Calculated properties

When Ga₇AuLa₂ (P4mm) is calculated with DFT-r2SCAN, the DOS at the Fermi level is 0.27 per eV per atom.